Formula  Symmetry  System  Theory  Remark  Result
tetragonal copper mercury indium selenide (CuHg$_{2}$InSe$_{4}$)  I-42m  temperature: 300, grain: 20  Boltzmann equation in r2SCAN+rVV10  without scattering by electrons  mean lattice thermal conductivity at 300 K by the Boltzmann equation in r2SCAN 1.02 W/(m K); lattice thermal conductivity in its worst direction at 300 K by the Boltzmann equation in r2SCAN 0.74 W/(m K); ratio of the best direction's lattice thermal conductivity to the worst's at 300 K by the Boltzmann equation in r2SCAN 1.58; mean lattice thermal conductivity in r2SCAN with dispersion forces at 300 K in grains of 20 nm 0.623 W/(m K)
C38-type manganese aluminum germanide(111) surface  -  -  DFT (r2SCAN)  -  work function 4.45 eV
CuSi2P3  Cc  (010) surface  r2SCAN+rVV10  -  surface energy 1.09 J/m2
orthorhombic intermetallic Rb$_{2}$Au$_{3}$  Immm  -  r2SCAN, for the best-conducting or the mean polarisation  above a zero of ε1 at 1.13 eV that is too damped to count  energy of the lowest plasmon for the best-conducting or the mean polarisation 6.65 eV